Computed values

With DFT-r2SCAN, we obtain for cobalt disilicide (Fm-3m) (fluorite structure, uniaxial tension along [111], all other stress components relaxed) (remark: the structure may change to another form before the highest stress) a lowest vibrational frequency of a small supercell strained 17.5% in tension (rigid translations removed, imaginary shown as negative) of 2.62 THz and a lowest vibrational frequency of a small supercell strained 22.5% in tension (rigid translations removed, imaginary shown as negative) of 1.15 THz.

Calculations on a C atom (in C6H19N2Si, which has no bond to the surface; bonded to 3 H and N; C-N 1.46 Å) of reacted SiMe2(NMe2)2 (turned into C6H19N2Si (with H from the slab, with no bond to the surface)) on fully oxygen-covered TiN(111), with the O adatoms extending the N sublattice and a third of them carrying H (coverage = 1.08/nm2) with r²SCAN ΔSCF on r²SCAN+rVV10 geometries (remark: not checked against measurements; an idealized termination; other products may be lower; the hole is probably overscreened in this small cell; a charge-transfer final state, so the main line may lie higher) yield a C 1s core-level shift relative to C bonded to 3 H and N in gas-phase SiMe2(NMe2)2 after adding the work function of the adsorbate-free surface of -0.32 eV and a final-state (screening) part of the C 1s shift (relative to C bonded to 3 H and N in gaseous SiMe2(NMe2)2, after adding the adsorbate-free surface's work function) of -1.47 eV.

With harmonic transition-state theory on optB88-vdW//rev-vdW-DF2, we obtain for Zn–acac bond cleavage (Zn(acac)* → Zn* + acac*) on the Cu(111) facet (acac: acetylacetonate) (remark: the same calculation in rev-vdW-DF2 missed its lab check on barriers) a log10 of the forward rate constant in s⁻¹ at 200 °C of 4.7, a log10 of the forward rate constant in s⁻¹ at 300 °C of 6.2, a log10 of the forward rate constant in s⁻¹ at 400 °C of 7.2 and a log10 of the reverse rate constant in s⁻¹ at 300 °C, per site at unit coverages of 12.4.

Calculations on wurtzite Al0.75Sc0.25N containing 8.33 at.% boron relative to total cations ((0001)-oriented film at -1% epitaxial strain, biaxial, one Al32Sc12B4N48 special quasirandom structure, uniform switching through the hexagonal layered (h-BN-type) phase) with r²SCAN+rVV10 (remark: not checked against measurements) yield an activation barrier for ferroelectric switching of 258.2 meV per formula unit and an energy of the switched state relative to the initial state, with the dopant sites unchanged of 10.6 meV per formula unit.

Calculations on an inhibitor layer of acetylacetone (enol) (bound by Hacac + OH* → C5H7O2* + H2O) on amorphous SiO2 with a methylated surface, used as a model of SiOCH, having 2.8 Si-CH3 and 1.4 OH per square nanometer (1.45 nm² surface unit cell) with rev-vdW-DF2//r²SCAN+rVV10 (remark: r2SCAN+rVV10 missed its lab check on layers' densities and losses; another form might fill its gaps; one patch of a glass that a learned potential made; the slab may have a lower form; this layer may not form) yield a ΔE_rxn per added molecule, 0 → 0.7 nm⁻² of 0.04 eV and a ΔE_rxn per added molecule, 0.7 → 1.4 nm⁻² of 1.33 eV.

With DFT-r2SCAN, we obtain for Heusler Rh2CuSn (Fm-3m) (remark: not checked against measurements) a square of the Drude plasma energy, (ħω_p)² of 26.0 eV².

With PBE0-D3(BJ), we obtain for the gas-phase reaction GeH3(NHtBu) → GeH2 + tBuNH2 (remark: not checked against measurements) a ΔH^‡(298 K), single step of 213.8 kJ/mol and a single-step entropy of the transition state relative to the reactants at 298 K and 1 bar of 2 J/(mol K).

With PBE0-D3(BJ)//ωB97X-D3(BJ), we obtain for the gas-phase dissociative ionization e⁻ + MoO2Cl2(SMe2) → MoOCl2(SMe2) + O⁺ + 2 e⁻ (remark: not checked against measurements; a ground state's spin is unsure) a thermochemical reaction threshold ΔE(0 K) of 19.19 eV.

Calculations on gaseous Zr(NEt2)⁻ (triplet, anion of: (diethylamido)zirconium) with r²SCAN-D4//ωB97X-D3(BJ) (remark: the singlet is spin-contaminated, so the true gap is probably about twice this) yield an E_el(S = 0) − E_el(S = 1) of 0.21 eV.

Calculations on Sn-doped t-ZrO2 (P42/nmc, 6.25% Sn on cation sites) (cell and ions relaxed to zero stress, single Zr30Sn2O64 SQS cell) with DFT-PBEsol (remark: the same calculation in r2SCAN+rVV10 missed its lab check) yield a mean static relative permittivity at constant strain of 59.3, a lowest eigenvalue of the clamped static dielectric tensor of 26.4, an ε_2^S (static, ε_1^S ≤ ε_2^S ≤ ε_3^S, principal values) of 69.3 and a maximum principal static dielectric constant, strain-clamped of 82.2.

Calculations on the wet-etch step in which HF in water breaks the Ge-Si bond of the SiGe cluster model GeH(SiH3)2-SiH3 (3 extra explicit H2O, [etchant] = 1 M, direct route, no adduct) with ωB97M-V/C-PCM//B3LYP-D4 (remark: this method missed its lab check; the change with temperature is unreliable; ωB97M-V's barriers for Ge and SiGe are far above those from measured etch rates) yield a log₁₀(k_TST/s⁻¹) per bond (80 °C, [etchant] = 1 M) of -17.9.

With PBEsol on HSE06 geometries, we obtain for interstitial Fe in wurtzite GaN (P63mc) (charge +2, spin 2, about Cs symmetry, nucleus: Ga with 4 N at 1.84 to 2.20 Å and 1 Fe at 2.31 Å, 2.31 Å from the atom with the most spin) a C_Q(⁶⁹Ga) of -56.2 MHz and a site spin magnetisation (Voronoi-cell integration) of -0.002 electrons.